DFT results

1. ThCr2Si2-type BaRu2As2 (space group I4/mmm): r2SCAN meta-GGA plasma energy 3.0 eV, root mean square Fermi speed 0.47 ×10⁶ m/s, coupling weighted logarithmic mean phonon energy 14 meV, coupling weighted root mean square phonon energy 18 meV, lambda times mean square phonon energy 72 meV², phonon energy below which half of lambda lies 11 meV
2. UCd2O5 (space group C2/c, #15), p-type carriers: r2SCAN + SOC Seebeck coefficient at 600 K (doping 1e+18 per cm³) 745 μV/K, Seebeck coefficient at 600 K (doping 1e+19 per cm³) 547 μV/K, Seebeck coefficient at 600 K (doping 1e+20 per cm³) 348 μV/K, Seebeck coefficient at 600 K (doping 1e+21 per cm³) 149 μV/K
3. Cd3MgSe4 (space group P-43m, #215), conduction-band electrons: r2SCAN + SOC Seebeck coefficient at 900 K (doping 1e+18 per cm³) -391 μV/K, Seebeck coefficient at 900 K (doping 1e+19 per cm³) -204 μV/K, Seebeck coefficient at 900 K (doping 1e+20 per cm³) -72 μV/K
4. NbBa3O6 (space group P1, #1): HSE06 hybrid DFT electronic permittivity 4.17, refractive index 2.04, birefringence 0.300, reflectance below the gap 0.117, electronic polarisability 21.5 Å³ per formula unit